PtPd₅Y₂Si in Cm was studied in SOGGA11 (remark: doubtful: it includes the strain energy of another functional's geometry), where its enthalpy of mixing ΔH_mix from the R3̄m end members Y₂Pt₆Si and Y₂Pd₆Si equals -9.381 meV per atom.
Within optB86b-vdW, Pt₃Pd₃Y₂Si in P1 (remark: doubtful: it includes the strain energy of another functional's geometry) is found to have an enthalpy of mixing ΔH_mix from the R3̄m end members Y₂Pt₆Si and Y₂Pd₆Si of -17.32 meV per atom.